Simulation summary

## NH$_4$HCO$_2$ [Pc]
r²SCAN+rVV10 results
mean Bader charge (C): 1.70 e
mean Bader charge (H): 0.42 e
mean Bader charge (O): -1.28 e
mean Bader charge (N): -1.23 e

## Ho3Rh3Ga8 [Immm]
r²SCAN results
mean Bader charge (Ho): 1.60 e
mean Bader charge (Rh): -0.97 e
mean Bader charge (Ga): -0.23 e

## β-AgI$_3$O$_8$
r²SCAN results
mean Bader charge (Ag): 0.77 e
mean Bader charge (I): 2.70 e
mean Bader charge (O): -1.11 e

## CaMg$_8$Ni$_4$ [I4/mmm]
r²SCAN results
mean Bader charge (Ca): 1.28 e
mean Bader charge (Mg): 1.29 e
mean Bader charge (Ni): -2.91 e

## PaPuV$_2$O$_8$ [P1]
r²SCAN+U results
mean Bader charge (Pa): 3.01 e
mean Bader charge (Pu): 2.54 e
mean Bader charge (V): 2.09 e
mean Bader charge (O): -1.22 e

## Sr$_2$CaAu [Cmcm]
r²SCAN results
mean Bader charge (Sr): 1.07 e
mean Bader charge (Ca): 0.49 e
mean Bader charge (Au): -2.63 e

## Y$_2$RhAuGa$_4$ [Amm2]
r²SCAN results
mean Bader charge (Y): 1.69 e
mean Bader charge (Rh): -1.28 e
mean Bader charge (Au): -1.46 e
mean Bader charge (Ga): -0.16 e

## Rb2Sr2IrO6 [C2/m]
r²SCAN results
mean Bader charge (Rb): 0.85 e
mean Bader charge (Sr): 1.59 e
mean Bader charge (Ir): 2.21 e
mean Bader charge (O): -1.18 e

## Sr$_2$CuHfSe$_5$ [Cmc2$_1$]
r²SCAN+rVV10 results
mean Bader charge (Sr): 1.51 e
mean Bader charge (Cu): 0.41 e
mean Bader charge (Hf): 2.10 e
mean Bader charge (Se): -1.10 e

## RbLiPaTe$_4$ [P2$_1$/m]
r²SCAN+rVV10 results
mean Bader charge (Rb): 0.79 e
mean Bader charge (Li): 0.86 e
mean Bader charge (Pa): 1.87 e
mean Bader charge (Te): -0.88 e

## Cu$_4$Ag$_3$Au$_2$ [C2/m]
r²SCAN results
mean Bader charge (Cu): 0.23 e
mean Bader charge (Ag): 0.02 e
mean Bader charge (Au): -0.50 e

## SrBiGaO$_5$ [C2/c]
r²SCAN results
mean Bader charge (Sr): 1.67 e
mean Bader charge (Bi): 2.66 e
mean Bader charge (Ga): 1.93 e
mean Bader charge (O): -1.25 e

## Ba$_3$CaTe$_4$ [Cmmm]
r²SCAN+rVV10 results
mean Bader charge (Ba): 1.40 e
mean Bader charge (Ca): 1.52 e
mean Bader charge (Te): -1.43 e

## V2CoPd6 [Fmmm]
r²SCAN results
mean Bader charge (V): 1.21 e
mean Bader charge (Co): 0.23 e
mean Bader charge (Pd): -0.44 e

## OsClF$_3$ [P-1]
r²SCAN+rVV10 results
mean Bader charge (Os): 1.95 e
mean Bader charge (Cl): -0.23 e
mean Bader charge (F): -0.58 e

## LaMn$_2$Al$_2$C [P4/mmm]
r²SCAN results
mean Bader charge (La): 1.34 e
mean Bader charge (Mn): -0.01 e
mean Bader charge (Al): 0.05 e
mean Bader charge (C): -1.42 e

## SrLaAuTeSe$_2$ [Cmcm]
r²SCAN+rVV10 results
mean Bader charge (Sr): 1.52 e
mean Bader charge (La): 1.80 e
mean Bader charge (Au): -0.37 e
mean Bader charge (Te): -0.81 e
mean Bader charge (Se): -1.07 e

## Fe$_3$RhAs$_8$ [P2/m]
r²SCAN results
mean Bader charge (Fe): 0.35 e
mean Bader charge (Rh): -0.10 e
mean Bader charge (As): -0.12 e

## La3PdSi2 [Pnma]
r²SCAN results
mean Bader charge (La): 1.35 e
mean Bader charge (Pd): -1.10 e
mean Bader charge (Si): -1.47 e

## RuIrF6 [P312]
r²SCAN results
mean Bader charge (Ru): 1.82 e
mean Bader charge (Ir): 1.81 e
mean Bader charge (F): -0.60 e

## YbPdSn [P-62m]
r²SCAN results
mean Bader charge (Yb): 1.40 e
mean Bader charge (Pd): -1.15 e
mean Bader charge (Sn): -0.25 e

## Rb$_2$K$_3$NaBr$_6$ [C2/m]
r²SCAN+rVV10 results
mean Bader charge (Rb): 0.83 e
mean Bader charge (K): 0.84 e
mean Bader charge (Na): 0.89 e
mean Bader charge (Br): -0.84 e

## YGaO$_3$ [C2/c]
r²SCAN results
mean Bader charge (Y): 2.26 e
mean Bader charge (Ga): 1.92 e
mean Bader charge (O): -1.39 e

## manganese(IV) carbonate [P2$_1$/c]
r²SCAN+U results
mean Bader charge (Mn): 2.10 e
mean Bader charge (C): 2.41 e
mean Bader charge (O): -1.15 e